We ran r2SCAN+rVV10 on C2H6ClCuSe [No. 14] and found that its avg. on-site spring constant k of Cu is 66 N/m, its avg. on-site spring constant k of C is 732 N/m, its avg. on-site spring constant k of H is 224 N/m, its avg. on-site spring constant k of Se is 289 N/m and its avg. on-site spring constant k of Cl is 56 N/m.
We ran DFT (r2SCAN) on I6O18Rb2Ti [No. 148] and found that its avg. on-site spring constant k of Rb is 37 N/m, its avg. on-site spring constant k of Ti is 311 N/m, its avg. on-site spring constant k of I is 583 N/m and its avg. on-site spring constant k of O is 211 N/m.
We ran DFT (r2SCAN) on In3O3(PO4) [R3m] and found that its avg. on-site spring constant k of In is 302 N/m, its avg. on-site spring constant k of P is 944 N/m and its avg. on-site spring constant k of O is 289 N/m.
When Ca2HfS4 [No. 65] is calculated with DFT (r2SCAN), the avg. on-site spring constant k of Ca is 94 N/m, the avg. on-site spring constant k of Hf is 170 N/m and the avg. on-site spring constant k of S is 115 N/m.
We ran r2SCAN+rVV10 on As4Ba2In2Sr [No. 12] and found that its avg. on-site spring constant k of Ba is 51 N/m, its avg. on-site spring constant k of Sr is 77 N/m, its avg. on-site spring constant k of In is 111 N/m and its avg. on-site spring constant k of As is 89 N/m.
We ran r2SCAN+rVV10 on CdGa4Sb4Se [R3m] and found that its avg. on-site spring constant k of Cd is 80 N/m, its avg. on-site spring constant k of Ga is 135 N/m, its avg. on-site spring constant k of Sb is 154 N/m and its avg. on-site spring constant k of Se is 115 N/m.
When F3OV [No. 14] is calculated with r2SCAN+rVV10, the avg. on-site spring constant k of V is 701 N/m, the avg. on-site spring constant k of O is 310 N/m and the avg. on-site spring constant k of F is 176 N/m.
When ordered Ga0.25Al0.75N [No. 215] is calculated with DFT (r2SCAN), the avg. on-site spring constant k of Ga is 310 N/m, the avg. on-site spring constant k of Al is 350 N/m and the avg. on-site spring constant k of N is 338 N/m.
We ran DFT (r2SCAN) on G-phase Al16Ni7Sc6 and found that its avg. on-site spring constant k of Sc is 115 N/m, its avg. on-site spring constant k of Ni is 110 N/m and its avg. on-site spring constant k of Al is 138 N/m.
We ran DFT (r2SCAN) on Ba3Cu2O5 [No. 71] and found that its avg. on-site spring constant k of Ba is 111 N/m, its avg. on-site spring constant k of Cu is 182 N/m and its avg. on-site spring constant k of O is 103 N/m.
When As4Sr3 [No. 43] is calculated with r2SCAN+rVV10, the avg. on-site spring constant k of Sr is 72 N/m and the avg. on-site spring constant k of As is 96 N/m.
When C7H6FNO4 [No. 15] is calculated with r2SCAN+rVV10, the avg. on-site spring constant k of C is 842 N/m, the avg. on-site spring constant k of H is 213 N/m, the avg. on-site spring constant k of O is 498 N/m, the avg. on-site spring constant k of N is 852 N/m and the avg. on-site spring constant k of F is 84 N/m.
When B2CuO6Sr2 [No. 14] is calculated with DFT (r2SCAN), the avg. on-site spring constant k of Sr is 118 N/m, the avg. on-site spring constant k of Cu is 249 N/m, the avg. on-site spring constant k of B is 608 N/m and the avg. on-site spring constant k of O is 305 N/m.
We ran r2SCAN+rVV10 on Sc3In3HfSe8 [R-3m] and found that its avg. on-site spring constant k of Sc is 112 N/m, its avg. on-site spring constant k of In is 23 N/m, its avg. on-site spring constant k of Hf is 147 N/m and its avg. on-site spring constant k of Se is 94 N/m.
When CTi2Zn MAX phase is calculated with DFT (r2SCAN), the avg. on-site spring constant k of Ti is 232 N/m, the avg. on-site spring constant k of Zn is 50 N/m and the avg. on-site spring constant k of C is 261 N/m.
When BaLa3O12Ti4 [No. 1] is calculated with r2SCAN+U, the avg. on-site spring constant k of Ba is 143 N/m, the avg. on-site spring constant k of La is 152 N/m, the avg. on-site spring constant k of Ti is 297 N/m and the avg. on-site spring constant k of O is 157 N/m.
We ran r2SCAN+U on Ca2FeO6Ta [No. 14] and found that its avg. on-site spring constant k of Ca is 122 N/m, its avg. on-site spring constant k of Fe is 234 N/m, its avg. on-site spring constant k of Ta is 495 N/m and its avg. on-site spring constant k of O is 196 N/m.
When NiO8P2V [No. 11] is calculated with r2SCAN+U, the avg. on-site spring constant k of Ni is 191 N/m, the avg. on-site spring constant k of V is 403 N/m, the avg. on-site spring constant k of P is 966 N/m and the avg. on-site spring constant k of O is 352 N/m.
We ran DFT (r2SCAN) on InO3Sc [No. 148] and found that its avg. on-site spring constant k of Sc is 251 N/m, its avg. on-site spring constant k of In is 262 N/m and its avg. on-site spring constant k of O is 185 N/m.
We ran DFT (r2SCAN) on Co3Ga2Ge [No. 65] and found that its avg. on-site spring constant k of Co is 118 N/m, its avg. on-site spring constant k of Ga is 150 N/m and its avg. on-site spring constant k of Ge is 166 N/m.
When AlO2SY [No. 99] is calculated with DFT (r2SCAN), the avg. on-site spring constant k of Y is 244 N/m, the avg. on-site spring constant k of Al is 260 N/m, the avg. on-site spring constant k of O is 229 N/m and the avg. on-site spring constant k of S is 137 N/m.
We ran r2SCAN+rVV10 on BaCuLaSe3 [No. 62] and found that its avg. on-site spring constant k of Ba is 65 N/m, its avg. on-site spring constant k of La is 123 N/m, its avg. on-site spring constant k of Cu is 48 N/m and its avg. on-site spring constant k of Se is 92 N/m.
When AlSnO(BO3) [Pnma] is calculated with DFT (r2SCAN), the avg. on-site spring constant k of Al is 326 N/m, the avg. on-site spring constant k of Sn is 177 N/m, the avg. on-site spring constant k of B is 624 N/m and the avg. on-site spring constant k of O is 333 N/m.
We ran r2SCAN+U on Ga2MnO4 [No. 82] and found that its avg. on-site spring constant k of Mn is 157 N/m, its avg. on-site spring constant k of Ga is 376 N/m and its avg. on-site spring constant k of O is 243 N/m.
When O6Sc2Te [No. 150] is calculated with DFT (r2SCAN), the avg. on-site spring constant k of Sc is 233 N/m, the avg. on-site spring constant k of Te is 768 N/m and the avg. on-site spring constant k of O is 232 N/m.
When Bi4O3(BO3)2 [P21/c] is calculated with DFT (r2SCAN), the avg. on-site spring constant k of Bi is 187 N/m, the avg. on-site spring constant k of B is 590 N/m and the avg. on-site spring constant k of O is 235 N/m.
We ran DFT (r2SCAN) on antiperovskite CCo3Zn and found that its avg. on-site spring constant k of Co is 181 N/m, its avg. on-site spring constant k of Zn is 95 N/m and its avg. on-site spring constant k of C is 298 N/m.
When MgIn2GeN4 [I-42m] is calculated with DFT (r2SCAN), the avg. on-site spring constant k of Mg is 156 N/m, the avg. on-site spring constant k of In is 254 N/m, the avg. on-site spring constant k of Ge is 403 N/m and the avg. on-site spring constant k of N is 259 N/m.
We ran r2SCAN+rVV10 on rocksalt BrK [No. 225] and found that its avg. on-site spring constant k of K is 32 N/m and its avg. on-site spring constant k of Br is 32 N/m.
When MgO6Pd2Pt [No. 65] is calculated with DFT (r2SCAN), the avg. on-site spring constant k of Mg is 88 N/m, the avg. on-site spring constant k of Pd is 535 N/m, the avg. on-site spring constant k of Pt is 497 N/m and the avg. on-site spring constant k of O is 261 N/m.
When calciotantite (CaO11Ta4) is calculated with DFT (r2SCAN), the avg. on-site spring constant k of Ca is 87 N/m, the avg. on-site spring constant k of Ta is 498 N/m and the avg. on-site spring constant k of O is 244 N/m.
When Cu2O2Sr [No. 141] is calculated with DFT (r2SCAN), the avg. on-site spring constant k of Sr is 96 N/m, the avg. on-site spring constant k of Cu is 178 N/m and the avg. on-site spring constant k of O is 185 N/m.